An ordered monolayer of the amine C10H6F17N (R-NH2 → RNH2*, R = 1H,1H,2H,2H-perfluorodecyl) on bare anatase TiO2(101) (2.58 molecules per nm², 1 per cell) was studied in optB88-vdW on rev-vdW-DF2 geometries (remark: this kind of calculation missed its lab check; such changes were mostly too negative), where its work function shift relative to the uncoated surface, from the vacuum potential step in the absence of band bending equals -1.26 eV.

Within r²SCAN+rVV10 on rev-vdW-DF2 geometries, an ordered monolayer of the amine C8H19N (R-NH2 → RNH2*, R = octyl) on adsorbate-free Cu2O(111) (3.23 molecules per nm², 1 per cell) (remark: this kind of calculation missed its lab check; such changes were mostly too negative; a non-stoichiometric surface may be more stable; includes a rearrangement of the surface) is found to have a work function shift relative to the uncoated surface, from the vacuum potential step in the absence of band bending of -2.51 eV.

An ordered monolayer of the alkene C8H8 (Si-H* + R-CH=CH2 → Si-CH2CH2R*, R = phenyl) on Si(111), with one H on each top Si atom (5.21 molecules per nm², 2 per cell) was studied in r²SCAN+rVV10 on rev-vdW-DF2 geometries (remark: this kind of calculation missed its lab check; such changes were mostly too negative), where its work function shift relative to the uncoated surface, from the vacuum potential step in the absence of band bending equals -0.70 eV.

Within rev-vdW-DF2, an ordered monolayer of the carboxylic acid C13H23F3O2 (R-COOH → RCOO* + ½ H2, R = 12,12,12-trifluorododecyl) on bare Cu(111) surface (3.64 molecules per nm², 1 per cell) (remark: this kind of calculation missed its lab check; such changes were mostly too negative) is found to have a ΔΦ of -0.17 eV.

Within rev-vdW-DF2, an ordered monolayer of the sulfonic acid C4H10O3S (R-SO3H → RSO3* + ½ H2, R = butyl) on bare Co(0001) surface (3.81 molecules per nm², 1 per cell) (remark: this kind of calculation missed its lab check; such changes were mostly too negative) is found to have a ΔΦ of -0.54 eV.

Within BEEF-vdW on rev-vdW-DF2 geometries, an ordered monolayer of the alkyne C20H38 (R-C≡CH → RCC* + ½ H2, R = octadecyl) on bare W(110) (4.04 molecules per nm², 2 per cell) (remark: this kind of calculation missed its lab check; such changes were mostly too negative) is found to have a ΔΦ of -1.02 eV.

An ordered monolayer of the thiol C18H38S (R-SH → RS* + ½ H2, R = octadecyl) on bare Au(111) surface (4.58 molecules per nm², 1 per cell) was studied in rev-vdW-DF2 (remark: this kind of calculation missed its lab check; without the metal adatoms that real thiolates bind; such changes were mostly too negative; without the herringbone reconstruction), where its ΔΦ equals -1.44 eV.

An ordered monolayer of the alkyne C12H5F17 (R-C≡CH → RCC* + ½ H2, R = 1H,1H,2H,2H-perfluorodecyl) on bare Mo(110) surface (3.58 molecules per nm², 1 per cell) was studied in rev-vdW-DF2 (remark: this kind of calculation missed its lab check; such changes were mostly too negative), where its ΔΦ equals 0.65 eV.

Within rev-vdW-DF2, an ordered monolayer of the silanetriol C10H7F17O3Si (O-H* + R-Si(OH)3 → O-Si(OH)2R* + H2O, R = 1H,1H,2H,2H-perfluorodecyl) on OH-covered (0001) face of α-Al2O3 bearing 15.3 bridging OH groups per square nanometre (2.56 molecules per nm², 1 per cell) (remark: this kind of calculation missed its lab check; such changes were mostly too negative; the silanes aren't cross-linked) is found to have a work function shift relative to the uncoated surface, from the vacuum potential step in the absence of band bending of 0.49 eV.

Within r²SCAN+rVV10 on rev-vdW-DF2 geometries, an ordered monolayer of the thiol C8H18S (R-SH → RS* + H*, R = octyl, H* on a surface anion) on HfO2(-111) (monoclinic, clean surface) (4.58 molecules per nm², 2 per cell) (remark: this kind of calculation missed its lab check; such changes were mostly too negative; protons moved, so the layer isn't quite the equation's product) is found to have a work function shift relative to the uncoated surface, from the vacuum potential step in the absence of band bending of -0.68 eV.

Within r²SCAN+rVV10 on rev-vdW-DF2 geometries, an ordered monolayer of the aminosilane C16H21NSi (O-H* + R-SiMe2(NMe2) → O-SiMe2R* + HNMe2, R = biphenyl-4-yl) on β-Si3N4(0001) with 6.0 OH and 6.0 NH per nm² (2 molecules per nm², 1 per cell) (remark: this kind of calculation missed its lab check; such changes were mostly too negative) is found to have a work function shift relative to the uncoated surface, from the vacuum potential step in the absence of band bending of -1.21 eV.

Within rev-vdW-DF2, an ordered monolayer of the thiol C4H10S (R-SH → RS* + ½ H2, R = butyl) on bare Ag(111) (3.97 molecules per nm², 2 per cell) (remark: this kind of calculation missed its lab check; without the metal adatoms that real thiolates bind; such changes were mostly too negative) is found to have a ΔΦ of -0.60 eV.

Within r²SCAN+rVV10 on rev-vdW-DF2 geometries, an ordered monolayer of the phosphonic acid C12H11O3P (R-PO(OH)2 → RPO3H* + H*, R = biphenyl-4-yl, H* on a surface anion) on WO3(001) (monoclinic, clean surface) (1.84 molecules per nm², 1 per cell) (remark: this kind of calculation missed its lab check; such changes were mostly too negative; protons moved, so the layer isn't quite the equation's product) is found to have a work function shift relative to the uncoated surface, from the vacuum potential step in the absence of band bending of -1.10 eV.

An ordered monolayer of the thiol C8H18S (R-SH → RS* + ½ H2, R = octyl) on adsorbate-free TiN(100) (3.74 molecules per nm², 1 per cell) was studied in optB88-vdW on rev-vdW-DF2 geometries (remark: this kind of calculation missed its lab check; such changes were mostly too negative; noisy by about 0.05 eV), where its ΔΦ equals 1.38 eV.

Within optB88-vdW on rev-vdW-DF2 geometries, an ordered monolayer of the thiol C4H10S (R-SH → RS* + ½ H2, R = butyl) on bare Ru(0001) surface (5.29 molecules per nm², 1 per cell) (remark: this kind of calculation missed its lab check; such changes were mostly too negative; noisy by about 0.05 eV) is found to have a ΔΦ of -2.41 eV.

An ordered monolayer of the silanetriol C12H28O3Si (O-H* + R-Si(OH)3 → O-Si(OH)2R* + H2O, R = dodecyl) on 4H-SiC(0001), with one OH on each top Si atom (3.49 molecules per nm², 2 per cell) was studied in BEEF-vdW on rev-vdW-DF2 geometries (remark: this kind of calculation missed its lab check; on the hexagonally stacked one of this polytype's two terraces; such changes were mostly too negative; the silanes aren't cross-linked), where its work function shift relative to the uncoated surface, from the vacuum potential step in the absence of band bending equals 0.98 eV.

Within rev-vdW-DF2, an ordered monolayer of the phosphonic acid C18H39O3P (R-PO(OH)2 → RPO3H* + H*, R = octadecyl, H* on a surface anion) on bare rutile SnO2(110) (3.11 molecules per nm², 2 per cell) (remark: this kind of calculation missed its lab check; sensitive to the slab's thickness; such changes were mostly too negative; a proton has passed between the heads, so the equation gives their average form) is found to have a work function shift relative to the uncoated surface, from the vacuum potential step in the absence of band bending of -1.50 eV.